First-principles data

With transition-state theory on optB88-vdW//r2SCAN+rVV10 (no better than guessing on published processes), we obtain for the initial uptake of tricarbonyl(trimethylenemethane)ruthenium after the inhibitor acetic acid (100 Pa; a layer with a one-molecule gap in each cell wherever it stays) on disordered RuO2 layer on Ru(0001), with 3.8 OH per nm² (a model of ruthenium's native oxide) versus amorphous SiO2 with 4.1 OH per nm² (precursor at 10 Pa) (remark: r2SCAN+rVV10 missed its lab check on sticking probabilities; first steps on ideal surfaces, not a film's selectivity; one patch of a glass that a learned potential made; the limits are for a further step that takes 1 s or no time; the reference surface relaxed to a lower form; the slab has a lower form; this approach missed its lab check on selectivity; uptake on oxidised Ru is rough) a lower limit of log10 of the uptake rate on oxidised Ru over that on SiO2 (150 °C) of -0.4 and a upper limit of log10 of the uptake rate on oxidised Ru over that on SiO2 (150 °C) of 2.2.